Compound  Functional  Remark  Rate constant k_hop(25 °C) per path, easiest direction [s⁻¹]  Rate constant k_hop(100 °C) per path, easiest direction [s⁻¹]  Rate constant k_hop(250 °C) per path, easiest direction [s⁻¹]  Rate constant k_hop(400 °C) per path, easiest direction [s⁻¹]
a single W adatom on Cu(111) under 1.5% of biaxial compression  transition-state theory on r²SCAN+rVV10  not checked against measurements; only a scale, as the barrier is under 3 kT  6.3e+11  7.3e+11  8.5e+11  9.3e+11
a single Mo adatom on Ru(0001) with a quarter monolayer of C  transition-state theory on RPBE  not checked against measurements; the added element's arrangement is assumed; the prefactor is assumed, and may be tenfold off  7700  590000  9.1e+07  1.6e+09